Computed values

the gas-phase reaction Pt(CH3)3Cp → Pt(CH3)3 + Cp was studied in a collision-limit estimate on PBE0-D3(BJ) with Lindemann falloff (remark: not checked against measurements), where its common logarithm of an upper bound to k in s⁻¹ at 300 °C, N2 bath gas at 100 Pa equals -6.4.
Within r2SCAN+rVV10, butylphosphonic acid adsorbed on TiN(111), with a full layer of O in the places of the next N, and H on one O in three (0.93 nm² cell) (remark: not checked against measurements) is found to have a molecular adsorption energy (negative if bound) of -1.62 eV.
A Zn atom (bonded to 4 O; 3.79 Å from the defect) at interstitial H (charge +1; as a hydroxyl; nearest metals Zn at 2.6 Å, In at 2.6 Å, In at 2.8 Å, Zn at 2.8 Å and Ga at 3.0 Å) in amorphous phase of In-Ga-Zn-O with 1:1:2 cation stoichiometry was studied in HSE06 on r2SCAN geometries (remark: such values missed their lab check; a learned potential made the glass), where its ⁶⁷Zn C_Q equals -10.1 MHz.
The reaction HF(g) → HF(surface, split or whole) on α-quartz SiO2(0001) with 9.7 geminal silanols per nm², after adsorbing 1.4 HF per nm² (1.44 nm² cell) was studied in HSE06//r2SCAN+rVV10 (remark: not checked against measurements), where its mean energy change of the reaction on going from zero to this coverage equals -0.60 eV and its average reaction energy from 0.7 per nm² to this coverage equals -0.60 eV.
Within rev-vdW-DF2, the reaction acac* + H2O* → Hacac* + OH* on Rh(111) (Hacac: acetylacetone (enol), acac: acetylacetonate) (remark: this method missed its lab check; the saddle is mainly another motion than the bond's breaking) is found to have an E_a relative to separately adsorbed reactants of 0.28 eV.
An In atom (neighbours O at 2.03, 2.05, 2.09 and 2.17 Å; nearest metal Zn at 3.01 Å; 3.83 Å from the defect) at an O vacancy (charge +1; the missing O was bonded to 1 In, 1 Ga and 1 Zn; nearest metals In at 2.1 Å, Ga at 2.2 Å, Zn at 2.4 Å, Zn at 3.2 Å and Ga at 3.2 Å) in amorphous phase of In-Ga-Zn-O with 1:3:6 cation stoichiometry was studied in r²SCAN (remark: not checked against measurements; a learned potential made the glass; it may ionize in a larger cell; this method's Ga and In couplings were 30 to 70% too small in two measured radicals; the isotropic part lacks core polarization; this form is never the stable one in HSE06), where its ¹¹⁵In isotropic hyperfine coupling constant equals 202 MHz, its A_min(¹¹⁵In) (hyperfine principal value of smallest magnitude) equals 200 MHz, its intermediate-magnitude principal value of the ¹¹⁵In hyperfine tensor equals 200 MHz and its ¹¹⁵In hyperfine interaction along the principal axis of strongest coupling equals 206 MHz.
A substitutional N impurity at the O site neighboring a substitutional Zn impurity at the Sn site (NO–ZnSn) in rutile SnO2 (q = +3) was studied in r²SCAN (remark: such values missed their lab check, which had only other elements), where its initial-state chemical shift of the tin 3d binding energy for one atom 3.0 Å from the centre of the defect, referenced to the perfect lattice equals 1.28 eV, its initial-state chemical shift of the tin 3d binding energy for one atom 3.5 Å from the centre of the defect, referenced to the perfect lattice equals 1.36 eV, its initial-state chemical shift of the tin 3d binding energy for one atom 3.7 Å from the centre of the defect, referenced to the perfect lattice equals 1.31 eV and its initial-state chemical shift of the tin 3d binding energy for one atom 3.8 Å from the centre of the defect, referenced to the perfect lattice equals 1.29 eV.
The step running along the [1-10] direction on the (110) facet of Si2 W1 (C11b structure, unreconstructed, one layer high, from the vicinal (3 3 -2) surface with terraces 11.7 Å wide, second lowest-energy edge termination in PBEsol at midway chemical potentials, whose least coordinated atom is Si with 5 neighbours, stoichiometric, for the W atom with 7 neighbours within 3.13 Å) was studied in PBEsol, where its displacement u_⊥ from the bulk lattice site (normal to the vicinal plane, positive outwards) equals -0.13 Å, its average change from bulk in the lengths of bonds to neighboring atoms equals -2.3 % and its occupied d-band center relative to the Fermi level equals -2.35 eV.
Ga2 La1 in P6/mmm (structure optimized with r2SCAN) was studied in PBEsol + Boltzmann transport with a constant mean free path (remark: the same calculation in r2SCAN missed its lab check; the lattice has imaginary phonons at 295 K in one or more functionals), where its apparent carrier density 1/(e·abs(⟨R_H⟩)) at 295 K equals 15.4 ×10²² cm⁻³ and its ratio of Hall mobility to mean free path (in nm) at 295 K equals 0.238 cm²/Vs.
Within TASK, O interstitial near the amorphous Al2O3/amorphous InGa3Zn2O8 interface (0.9 Å into the amorphous InGa3Zn2O8 from interface 2, bonded to 1 Al + 1 In + 1 O at charge +2, bonded to 1 Ga + 1 In + 1 Zn at charge -2) (remark: one site in one model; shallow levels aren't counted; includes a wider rearrangement of the stack; the defect moves or rebonds away from this site; its depth differs with its charge) is found to have a stable charge state at the VBM of amorphous InGa3Zn2O8 of 0.00 e and a charge state of lowest formation energy at the conduction band minimum of amorphous InGa3Zn2O8 of -2 e.
A C atom (in C5H3F6O2; bonded to 2 C and O) of reacted hexafluoroacetylacetone (enol) (turned into C5H3F6O2 (with H from the slab, on Si)) on Si0.5Ge0.5(100)-(2×1), with one H on each dimer atom (coverage 0.82 per nm²) was studied in r2SCAN ΔSCF on r2SCAN+rVV10 geometries (remark: its lab check passed, but had no case like this; one random arrangement of the alloy; other products may be lower), where its C 1s core-level binding energy (CLBE, from the surface's pre-adsorption vacuum level, aligned to one measured peak) equals 291.62 eV.
gaseous GeF4(thf) (name: tetrafluoro(tetrahydrofuran)germanium) was studied in B2GP-PLYP-D3(BJ)//ωB97X-D3(BJ) (remark: not checked against measurements), where its vertical ionisation energy (VIE) equals 11.44 eV, its adiabatic ionization potential (cation consists of loosely bound fragments) equals 9.74 eV, its adiabatic electron affinity (anion is a weakly bound complex of fragments) equals 1.10 eV and its VDE of the anion (dissociated into weakly bound fragments) equals 3.97 eV.
Within LDA, polar orthorhombic (Pca21) Hf0.5Zr0.5O2 with Lu on 6.25% of the cation sites and compensating vacancies on 1.56% of the O sites (stress-free, one quasi-random Hf15Zr15Lu2O63 cell, uniform polarization reversal with the polar and spacer layers swapping roles) (remark: the same calculation in r2SCAN+rVV10 missed its lab check; real films switch at far lower fields) is found to have an E_c (intrinsic, max. path slope, forward) of 9.9 MV/cm and a backward-switching intrinsic E_c, from the steepest gradient of the energy–polarization path of 9.9 MV/cm.
Within unimolecular rate theory on r2SCAN-D4//PBE0-D3(BJ), gaseous Al(C2H5)2I (10 Pa in 100 Pa N2) (remark: the same calculation in ωB97M-V missed its lab check on main-group rates) is found to have a log10 of the total unimolecular decomposition rate constant in s⁻¹ at 100 °C, one-step channels of -4.4, a log10 of the total unimolecular decomposition rate constant in s⁻¹ at 200 °C, one-step channels of -0.7, a log10 of the total unimolecular decomposition rate constant in s⁻¹ at 300 °C, one-step channels of 1.7, a log10 of the total unimolecular decomposition rate constant in s⁻¹ at 400 °C, one-step channels of 3.4 and a temperature needed for one-step unimolecular decomposition at a total rate of 0.01 s⁻¹ of 160 °C.
the gas-phase oxidative addition Ir(EtCp) + NH3 → IrH(EtCp)(NH2) was studied in ωB97M-V//ωB97X-D3(BJ) (remark: this method missed its lab check on transition metals' reaction enthalpies; strong spin-orbit coupling is left out), where its molar reaction enthalpy Δ_rH at T = 298 K equals -293.6 kJ mol⁻¹, its reaction free energy ΔG at 100 °C and 1 bar equals -227.7 kJ mol⁻¹, its reaction free energy ΔG at 200 °C and 1 bar equals -209.8 kJ mol⁻¹, its reaction free energy ΔG at 300 °C and 1 bar equals -192.0 kJ mol⁻¹ and its reaction free energy ΔG at 400 °C and 1 bar equals -174.4 kJ mol⁻¹.
cyclo[CH(SiH)CHCHCHCH]/CsCl-type RuSi(110) (Ru/Si termination) was studied in RPBE//rev-vdW-DF2 (remark: the same calculation in rev-vdW-DF2 missed its lab check), where its reaction energy to form it from the gases SiH4, CH4 and H2 equals 6.27 eV.
Within HISS, fluorine incorporated in place of oxygen in an amorphous oxide of In, Ga and Zn in the atomic ratio 1:3:2 (O site originally coordinated by two Ga (1.86, 1.89 Å) and one In (2.19 Å), Fermi level at the CBM, referenced to ½F2 and ½O2) (remark: a learned potential made the glass; not checked against measurements; one site in one model; includes a lasting rearrangement of the glass) is found to have a formation energy in charge state -1 of 0.00 eV.
Sc on Al's site in wurtzite AlN in P63mc (neutral, 1e20 defects/cm³, averaged over directions) was studied in PBEsol (partly with r2SCAN force constants) + T-matrix and Boltzmann transport (remark: the same calculation in r2SCAN missed its lab check), where its loss of lattice thermal conductivity (LTC) at 300 K equals 41 % and its excess thermal resistivity at 300 K equals 2.2 m K/kW.
Within HSE06, one added water molecule (whole or as two hydroxyls) in amorphous In-Zn oxide (In:Zn = 1:3) (at a site beside a void where it rests at charge 0 as two hydroxyls, with O bonded to Zn at 2.05 Å, Zn at 2.10 Å, In at 2.15 Å, and O bonded to Zn at 2.04 Å, Zn at 2.08 Å, Zn at 2.10 Å) (remark: a learned potential made the glass; not checked against measurements, and a related check on crystals missed; one site in one model) is found to have an energy of two hydroxyls relative to the intact molecule of -0.46 eV.
One impact of a neutral 4 eV Xe atom on clean Pt(111) (incidence angle 45° from the surface normal, impact parameters 1.37 and 0.74 Å to two top-layer Pt atoms, slab at 0 K) was studied in r2SCAN molecular dynamics (remark: not checked against measurements; one trajectory, not a mean), where its kinetic energy E_k of Xe after scattering from the surface equals 2.49 eV, its fraction of incident energy retained by the reflected Xe equals 62.2 %, its angle of reflection θ_r of Xe relative to the normal equals 58 degrees and its θ_scat of reflected Xe (measured from the incident direction) equals 78 degrees.
The band of the antisymmetric N-H stretch of weakly hydrogen-bonded NH2 bonded to Si (7 modes per cell) at the reacting site before the step N-H* + MoF6 → N-MoF5* + HF on NH2/NH-terminated β-Si3N4(0001) (6.0 NH2 nm⁻², 6.0 NH nm⁻²) (1.5 nm² supercell) was studied in r2SCAN+rVV10 (remark: not checked against measurements), where its per-cell infrared absorption intensity for light polarized normal to the surface equals 26 km/mol.
HCl on Ir(111) was studied in rev-vdW-DF2, where its smallest bond length between Cl of the adsorbate and Ir of the surface equals 2.64 Å and its Cl–H bond distance in the adsorbate equals 1.31 Å.
Within rev-vdW-DF2, CO overlayer on Co(0001) (0.85 nm² surface supercell) is found to have a Φ at 1.2 adsorbates per nm² of 5.57 eV, an average QTAIM (Bader) charge per adsorbate at 1.2 nm⁻² of -0.48 e, a Φ at 4.7 adsorbates per nm² of 6.35 eV, an average QTAIM (Bader) charge per adsorbate at 4.7 nm⁻² of -0.40 e, a Φ at 7.1 adsorbates per nm² of 6.74 eV and an average QTAIM (Bader) charge per adsorbate at 7.1 nm⁻² of -0.39 e.
Within r²SCAN, C impurity at an interstitial site in the Σ75 asymmetric GB of fcc Cu, θ = 52.2°, (3 -4 0)/(2 -11 10) (70 sites prescreened with a machine-learned potential, this one at rank 1 from the most stable, 1.04 solute atoms per square nanometre) (remark: not checked against measurements) is found to have a solute segregation energy with respect to the most stable solute site in bulk Cu (negative for attraction) of -1.02 eV.